Simulation summary

rhombohedral CsNa2Cu3As2 (space group R-3m, #166) by DFT (r2SCAN) → arsenic electric field gradient (V_zz) 1.85 ×10²¹ V/m², EFG asymmetry parameter η at the As site 0.00, As quadrupolar coupling magnitude 13.9 MHz, highest As NQR frequency 6.96 MHz
orthorhombic CaAg2Zn (space group Pnma, #62) by DFT (r2SCAN) → ΔH_f -0.26 eV atom⁻¹
CuMnV4O12 (space group C2) by r²SCAN+U → stiffness matrix element C46 -5.4 GPa
orthorhombic NdC6N9 (space group Cmcm, #63) by DFT (r2SCAN) → energy spacing of the two uppermost valence bands 0.00 eV